| Compound | Symmetry | Theory | Formation energy [eV/atom] |
|---|---|---|---|
| Ca2AuGa | Fm-3m | MACE-MPA-0 (machine-learned potential) | -0.59 |